First-principles data

Formula  Case  Method  Remark  Thermodynamic threshold energy at 0 K [eV]
gas-phase negative ion formation via e⁻ + Mg(CF3)Cl → Mg(CF3) + Cl⁻  -  B2GP-PLYP-D3(BJ)//ωB97X-D3(BJ)  not checked against measurements  1.15
gas-phase dissociative ionization e⁻ + (SiMe2OMe)2O → CH3Si(O)(CH3)OCH3 + SiMe2(OMe)⁺ + 2 e⁻  parent molecule: 1,3-dimethoxytetramethyldisiloxane  r2SCAN-D4//ωB97X-D3(BJ)  not checked against measurements  11.80
dissociative (e,2e) reaction of gas-phase CFCl2 leading to neutral CFCl and the Cl⁺ ion  -  r2SCAN-D4//ωB97X-D3(BJ)  not checked against measurements  15.85
gas-phase ion-pair production with cation rearrangement (e⁻ + C2F5CH2OH → CF3CF2CH2⁺ + OH⁻ + e⁻)  parent molecule: 2,2,3,3,3-pentafluoro-1-propanol  ωB97M-V//ωB97X-D3(BJ)  not checked against measurements  10.33
gas-phase electron-impact dissociative ionization e + CHF2CHF → CHF2CF⁺ + H + 2e  parent molecule: 1,2,2-trifluoroethyl radical  CCSD(T)//ωB97X-D3(BJ)  not checked against measurements  14.12
the gas-phase dissociative electron attachment e⁻ + SeHCl → SeH + Cl⁻  -  r2SCAN-D4//ωB97X-D3(BJ)  not checked against measurements  -1.04
gas-phase dissociative electron attachment e⁻ + Hf(CF3)(OMe)3 → Hf(OMe)3⁻ + CF3  -  ωB97M-V//ωB97X-D3(BJ)  not checked against measurements  3.30
gas-phase dissociative electron attachment e⁻ + GeMe3(vinyl) → GeMe3⁻ + C2H3  -  ωB97M-V//ωB97X-D3(BJ)  not checked against measurements  2.56
gas-phase electron-impact dissociative ionization e + YH2(OH) → YH(OH)⁺ + H + 2e  -  B2GP-PLYP-D3(BJ)//ωB97X-D3(BJ)  not checked against measurements  8.80
ion-pair production in the gas phase (e + YO(OH) → YO⁺ + OH⁻ + e)  -  B2GP-PLYP-D3(BJ)//ωB97X-D3(BJ)  not checked against measurements  8.93
gas-phase dissociative ionization e⁻ + Ru(C4H6)(CO)3 → Ru(CO)3⁺ + 1,3-C4H6 + 2 e⁻  ligand: butadiene  ωB97M-V//ωB97X-D3(BJ)  not checked against measurements  9.93
gas-phase dissociative electron attachment e⁻ + WO2(NEtMe)2 → WO2(NEtMe)⁻ + NEtMe  -  B2GP-PLYP-D3(BJ)//ωB97X-D3(BJ)  not checked against measurements  2.33
gas-phase dissociative attachment (e + Fe(NO) → NO + Fe⁻)  -  PBE0-D3(BJ)//ωB97X-D3(BJ)  not checked against measurements; a ground state's spin is unsure  1.12
gas-phase dissociative ionization e⁻ + BuPO3H2 → CH3CHCH2CH2P(O)(OH)2⁺ (rearranged) + H + 2 e⁻  parent molecule: butylphosphonic acid  r2SCAN-D4//ωB97X-D3(BJ)  not checked against measurements  9.71
gas-phase dissociative ionization e⁻ + GaH2(OSiMe3) → GaH(OSiMe3)⁺ (rearranged) + H + 2 e⁻  -  ωB97M-V//ωB97X-D3(BJ)  not checked against measurements  10.09
the gas-phase dissociative ionization e⁻ + Sn(CH2Ph)Cl3 → SnCl3⁺ + CH2Ph + 2 e⁻  -  r2SCAN-D4//ωB97X-D3(BJ)  not checked against measurements  10.87
the gas-phase ion-pair formation e⁻ + GaMeCl2 → GaCl2⁻ + CH3⁺ + e⁻  -  CCSD(T)//ωB97X-D3(BJ)  not checked against measurements  9.97
gas-phase ion-pair dissociation e⁻ + AlCl(OH)2 → Al(OH)2⁺ + Cl⁻ + e⁻  -  r2SCAN-D4//ωB97X-D3(BJ)  not checked against measurements; a structure keeps a stray imaginary mode  8.84
gas-phase electron-impact dissociative ionization e + SiOCl → SiO⁺ + Cl + 2e  -  PBE0-D3(BJ)//ωB97X-D3(BJ)  not checked against measurements  13.48
gas-phase dissociative electron attachment e⁻ + Mo(EtCp)H2 → MoH2⁻ + EtCp  -  r2SCAN-D4//ωB97X-D3(BJ)  not checked against measurements  2.24
gas-phase negative ion formation via e⁻ + HfCl4(CO) → HfCl3(CO) + Cl⁻  -  ωB97M-V//ωB97X-D3(BJ)  not checked against measurements  1.13
the gas-phase dissociative electron attachment e⁻ + SiFCl2 → SiFCl⁻ + Cl  -  ωB97M-V//ωB97X-D3(BJ)  not checked against measurements  1.94
gas-phase dissociative electron attachment e⁻ + AlMe3(CO) → AlMe3⁻ + CO  -  B2GP-PLYP-D3(BJ)//ωB97X-D3(BJ)  not checked against measurements  0.41
gas-phase ion-pair dissociation e⁻ + YCl3(NH3) → YCl2(NH3)⁺ + Cl⁻ + e⁻  -  r2SCAN-D4//ωB97X-D3(BJ)  not checked against measurements  7.65
the gas-phase ion-pair formation e⁻ + Mn(OH) → Mn⁺ + OH⁻ + e⁻  -  CCSD(T)//ωB97X-D3(BJ)  not checked against measurements  8.97
dissociative electron capture by gaseous InFI to give InF⁻ and atomic iodine  -  B2GP-PLYP-D3(BJ)//ωB97X-D3(BJ)  not checked against measurements  0.57
dissociative (e,2e) reaction of gas-phase CF3NO leading to neutral CF2NO and the F⁺ ion  parent molecule: trifluoronitrosomethane  CCSD(T)//ωB97X-D3(BJ)  -  21.74
gas-phase ion-pair dissociation e⁻ + MgI2 → MgI⁺ + I⁻ + e⁻  -  CCSD(T)//ωB97X-D3(BJ)  not checked against measurements  7.83
gas-phase dissociative ionization e⁻ + InMe2Br → InMe2 + Br⁺ + 2 e⁻  -  ωB97M-V//ωB97X-D3(BJ)  not checked against measurements  15.47
the gas-phase dissociative electron attachment e⁻ + Se(SiMe3)2 → Se(SiMe3) + SiMe3⁻  -  PBE0-D3(BJ)//ωB97X-D3(BJ)  not checked against measurements  2.78
reaction ZnH(OH)(g) + e⁻ → ZnH(g) + OH⁻(g)  -  r2SCAN-D4//ωB97X-D3(BJ)  not checked against measurements  2.63
gas-phase dissociative attachment (e + RhH(PF3) → PF3 + RhH⁻)  -  r2SCAN-D4//ωB97X-D3(BJ)  not checked against measurements  1.35